Q: What does r²SCAN with spin–orbit coupling give for conduction electrons in HfCoAs (hafnium cobalt arsenide) in Pnma, No. 62 (remark: The undoped crystal's own electrons and holes change the coefficient by 10 μV/K or more up to 10²⁰ per cm³ at 300 K, up to 10²¹ at 600 K and up to 10²¹ at 900 K, and the second set's often at heavier doping and lower temperature too. Those values hang on the overlap, and on giving electrons and holes the same relaxation time. r2SCAN can close a real gap. HSE06 gives these bands no gap)?
A: The S (600 K, doping 1e+18 cm⁻³) is -43 μV K⁻¹, the S (600 K, doping 1e+19 cm⁻³) is -44 μV K⁻¹, the S (600 K, doping 1e+20 cm⁻³) is -52 μV K⁻¹ and the S (600 K, doping 1e+21 cm⁻³) is -66 μV K⁻¹.

Q: What does r2SCAN give for Ga7S10 (gallium sulfide) in R32, No. 155 (at 600 K)?
A: The lattice contribution to the thermal conductivity along a within one grain of size 100 nm is 1.1 W/m-K, the lattice thermal conductivity along the b axis within a single 100 nm grain is 1.1 W/m-K and the intragranular κ_lat along the c axis (grain size 100 nm) is 2.0 W/m-K.

Task: estimate the r²SCAN with spin–orbit coupling result for holes in the valence band of Ba2Nb2O7 (barium niobium oxide) in C2/m, No. 12.
Answer: (PF/τ)_max (300 K) 9.4 ×10¹⁰ W/(m K² s), (PF/τ)_max (600 K) 13 ×10¹⁰ W/(m K² s) and (PF/τ)_max (900 K) 13 ×10¹⁰ W/(m K² s)

Q: What does HSE06 with spin–orbit coupling give for MgGa2SnAs4 (magnesium gallium tin arsenide) in I-42m, No. 121?
A: The relaxation-time-normalized electrical conductivity of the undoped crystal at 600 K is 6.6e-05 ×10¹⁸ per Ω m s and the relaxation-time-normalized electrical conductivity of the undoped crystal at 900 K is 0.0046 ×10¹⁸ per Ω m s.